* a-HfO$_2$ with OH coverage of 6.7 nm⁻², surface Hf atom (bonded to 6 O, and to N of the adsorbate; 3.3 Å below the adsorbate-free surface's top heavy atom) beside intact adsorbed N2H4, adsorbate coverage of 0.84 per nm²: r2SCAN ΔSCF on r2SCAN+rVV10 geometries (remark: its lab check passed, but had no case like this; one small patch, and a learned potential made the glass; its calibration, in a metal, may not carry over; less sure for a transition metal in a compound) Hf 4f7/2 binding energy (referenced to the vacuum level of the adsorbate-free surface, calibrated to one measured line) 20.80 eV
* amorphous SiO2 with 4.1 OH per nm², Hf atom (in Br2Hf; bonded to 2 Br, and to 2 O of the surface) of the adsorbed product of the step O-H* + O-HfBr3* → (O)2HfBr2* + HBr (earlier: HfBr4 binds at O-H and loses Br as HBr), coverage 0.69 per nm²: r2SCAN ΔSCF on r2SCAN+rVV10 geometries (remark: its lab check passed, but had no case like this; one small patch, and a learned potential made the glass; the surface is metastable, as it has a lower form; its calibration, in a metal, may not carry over; the product may have lower forms; less sure for a transition metal in a compound) Hf 4f7/2 binding energy (referenced to the vacuum level of the adsorbate-free surface, calibrated to one measured line) 23.17 eV